DFT results

Compound & Symmetry & Case & Method & Remark & Result \\
\hline
orthorhombic PdSi (palladium monosilicide) & Pnma & Si self-interstitial, one host Pd atom pushed out of its lattice position & r2SCAN + dilute-defect thermodynamics & not checked against measurements & low-temperature effective formation energy at exact stoichiometry 2.50 eV \\
SiHBr* → SiH* + Br* on the Si-terminated tetragonal MoSi$_2$(112) surface & - & - & harmonic transition-state theory on rev-vdW-DF2 & this method missed its lab check on barriers; the surface itself rearranges & log10 of the reverse reaction rate per site in s⁻¹ at unit coverages and 300 °C 7.9 \\
the asymmetric 43.2° grain boundary (5 -8 4)/(-10 -2 1) (Σ35) in CsCl-type NiAl & - & - & PBEsol & not checked against measurements; may depend on the cell's size & GBE 1.13 J/m2 \\
zinc-blende InAs & F-43m & N on As's site & HSE06 & - & shortest N–In separation, defect charge 0 2.27 Å; displacement of N from the lattice site in charge state 0 0.00 Å \\
diamond cubic Si & Fd-3m & C on Si's site next to interstitial F, charge +1, atom: Si with 1 F at 1.74 Å, 1 C at 1.93 Å and 2 Si at 2.38 Å, 1.7 Å from the defect & PBEsol ΔSCF on r2SCAN geometries & such values missed their lab check; one k-point can split like atoms by about 0.3 eV; the frozen core may make Si's shifts 10 to 20% too large & Si 2p core-level shift relative to the perfect crystal 1.98 eV \\
isolated neutral Zr–Ba atom pair & - & lowest-energy spin-unrestricted solution found & scalar-relativistic r2SCAN & - & number of excess majority-spin electrons at a distance of 0.9 Å 2; number of excess majority-spin electrons at a distance of 1 Å 2; number of excess majority-spin electrons at a distance of 1.1 Å 2; number of excess majority-spin electrons at a distance of 1.2 Å 2; number of excess majority-spin electrons at a distance of 1.3 Å 4; number of excess majority-spin electrons at a distance of 1.4 Å 4 \\
gaseous BI2 & - & name: boron diiodide & ωB97X-D3(BJ) & - & ZPE correction 0.086 eV \\
pseudomorphic Pt/Al(110) & - & - & rev-vdW-DF2 & the same calculation in r2SCAN+rVV10 missed its lab check on wetting; the first layer mixes with or tears the substrate; a layer relaxed to another structure in this method; a form with a torn or sheared substrate is lower; includes a change of the substrate itself & energy per atom to add ML 3, referenced to strain-free bulk metal -0.04 eV \\